According to a collision-limit estimate on r2SCAN-D4//PBE0-D3(BJ), the gas-phase reaction Ag(hfac)(NMe3) → Ag(hfac) + NMe3 (hfac: hexafluoroacetylacetonato) (remark: not checked against measurements) has a log10 of an upper bound on the high-pressure rate constant in s⁻¹ (200 °C) of 4.4, a log10 of an upper bound on the high-pressure rate constant in s⁻¹ (300 °C) of 6.8 and a log10 of an upper bound on the high-pressure rate constant in s⁻¹ (400 °C) of 8.6.